Simulation summary

- NaLiTa2O6 (R3): r2SCAN+D3(BJ) highest Γ-point phonon frequency of the simulation cell 804.5 cm-1
- ThFePb (P-62m): SevenNet-0 (machine-learned potential) highest Γ-point phonon frequency of the simulation cell 189.6 cm-1
- monoclinic TiSi2O6 (No. 5): PBE highest Γ-point phonon frequency of the simulation cell 1086 cm-1, mixing energy relative to SiO2 and TiO2 in the P3121 structure 4.044 meV atom⁻¹
- orthorhombic TiGeO4 (No. 65): PBEsol highest Γ-point phonon frequency of the simulation cell 798.6 cm-1
- cubic ordered PbSe0.25S0.75 (No. 221): PBEsol highest Γ-point phonon frequency of the simulation cell 108.5 cm-1, mixing energy relative to PbS and PbSe in the Fm-3m structure 10.09 meV atom⁻¹
- alpha-beryllium bromide: PBE+D3(BJ) highest Γ-point phonon frequency of the simulation cell 590.3 cm-1
- ScInGe2O7 (C2): MACE-MPA-0 (machine-learned potential) highest Γ-point phonon frequency of the simulation cell 901.4 cm-1
- rhombohedral AlBP2 (No. 160): PBE highest Γ-point phonon frequency of the simulation cell 696.2 cm-1
- NaCl-type scandium phosphide: r²SCAN highest Γ-point phonon frequency of the simulation cell 322.4 cm-1
- BeIBr (Ima2): r2SCAN+D3(BJ) highest Γ-point phonon frequency of the simulation cell 553.0 cm-1, mixing energy relative to BeBr2 and BeI2 in the Ibam structure 6.662 meV atom⁻¹
- 1T-tin(IV) selenide (No. 164): PET-OMAD-S+D3(BJ) (machine-learned potential) (remark: doubtful: it relaxed to a cell whose proportions differ from the given one's by over 8%) highest Γ-point phonon frequency of the simulation cell 231.9 cm-1
- orthorhombic Cs2Pt3Se4 (No. 69): PBEsol highest Γ-point phonon frequency of the simulation cell 238.3 cm-1
- SnGeSi2O8 (P3): SevenNet-l3i5 (machine-learned potential) highest Γ-point phonon frequency of the simulation cell 1140 cm-1
- rhombohedral Pb3SiGe2Cl18 (No. 155): MACE-MPA-0+D3(BJ) (machine-learned potential) highest Γ-point phonon frequency of the simulation cell 359.6 cm-1
- zinc-blende CdS (F-43m): PET-OMAD-S+D3(BJ) (machine-learned potential) highest Γ-point phonon frequency of the simulation cell 304.8 cm-1
- Sn2SiGeO8 (Imm2): rigid-ion Morse (force field) highest Γ-point phonon frequency of the simulation cell 972.1 cm-1